First-principles data

According to r2SCAN meta-GGA, the (20-23) surface plane of Mn2Fe3Ge in P6_3/mmc has a γ_surf of 1.79 J/m^2. According to r2SCAN+rVV10, the (213) surface plane of AuAs2P in I-42d has a γ_surf of 0.49 J/m^2. According to r2SCAN+rVV10, the (01-18) surface plane of ZnInAsTe in R3m has a γ_surf of 0.58 J/m^2. According to r2SCAN meta-GGA, the (102) surface plane of Ti2TaC3 in Pnma has a γ_surf of 2.00 J/m^2. According to r2SCAN meta-GGA, the (211) surface plane of Ti3Co8ZnSi4 in Pm-3m has a γ_surf of 2.56 J/m^2. According to r2SCAN meta-GGA, the (211) surface plane of PaRu3B in Pm-3m has a γ_surf of 2.72 J/m^2. According to DFT (PBEsol), the (02-21) surface plane of Re3Si in R-3c has a γ_surf of 2.51 J/m^2. At the r2SCAN+rVV10 level, the (110) surface plane of Ba2ZnTeO6 in Fm-3m shows a γ_surf of 1.29 J/m^2. According to r2SCAN meta-GGA, the (11-1) surface plane of Cu3O4 in P2_1/c has a γ_surf of 0.95 J/m^2. According to r2SCAN meta-GGA, the (010) surface of KNaMoO4 in Pnma has a γ_surf of 0.33 J/m^2. According to r2SCAN+rVV10, the (112) surface plane of AgZnGaSe3 in Cm has a γ_surf of 0.50 J/m^2. At the r2SCAN meta-GGA level, the (210) surface of Mo3Mn in P4/mmm shows a γ_surf of 2.89 J/m^2.